ordered CoGa<sub>0.5</sub>Al<sub>0.5</sub> (P4/mmm), +2% biaxial strain in the (110) plane by PET-MAD-S 1.6 (machine-learned potential) => strain energy E<sub>s</sub> 10.05 meV/atom, avg. in-plane stress (+ = tension) 6.792 GPa
Al2PSb (P-4m2), +1.2% shear strain between [110] and [001] by PET-OMAD-S (machine-learned potential) => strain energy E<sub>s</sub> 0.451 meV/atom, shearing stress 0.499 GPa
InGaZnO<sub>4</sub> (R3m), -1% uniaxial strain along [0001] by PBEsol => strain energy E<sub>s</sub> 0.698 meV/atom, uniaxial stress (+ tensile, − compressive) -1.756 GPa
zinc-blende CuCl (F-43m), +1.5% biaxial strain in the (110) plane by MS2 => strain energy E<sub>s</sub> 1.003 meV/atom, avg. in-plane stress (+ = tension) 0.661 GPa